First-principles data

Within DFT-r2SCAN, rhombohedral scandium oxide (R-3c, rhombohedral) is found to have a crystallographic density Dx of 3.93 g/cm3, an energy above the lowest-energy combination of other phases of 38 meV/atom and a crystal binding energy relative to isolated atoms of 7.12 eV per atom. As measured, Sc2O3 (Ia-3) has a cohesive energy of 7.07 eV per atom (heats of formation). As measured, Sc2O3 (body-centred cubic, Ia-3) has a density of 3.864 g/cm³.
cubic palladium diphosphide (Pa-3, cubic) was studied in DFT-r2SCAN, where its mean atomic volume equals 16 Å³/atom.